Task: estimate the PBEsol result for KLa2NbO6 (C2/m) (+3% biaxial strain in the (010) plane).
Answer: strain energy 15.64 meV per atom and average in-plane stress (tensile positive) 4.973 GPa

Q: What does TM give for Ta1 Ti3 (I4/mmm)?
A: The DOS near EF (about ±0.2 eV) is 1.548 states/eV per atom and the average band velocity magnitude at EF is 2.966 10⁵ m/s.

Task: estimate the PBEsol result for Ag2 Cl6 Pb1 Sn1 (R3) (remark: without LO-TO splitting).
Answer: highest-frequency Γ mode without LO–TO splitting 223 cm-1

Task: estimate the r2SCAN result for Ba2AgO3 (Immm).
Answer: DOS near EF (about ±0.2 eV) 0.106 states/eV per atom